Calculated properties

## C16H16Ag2F6N2O6S4 in P-1, #2
r²SCAN + spin-orbit coupling results
valence-band spin splitting Δv: 0.00 meV
valence-band spin-splitting strength αv: 0.00 eV Å
CB spin splitting: 0.00 meV
spin-splitting coefficient αCB: 0.00 eV Å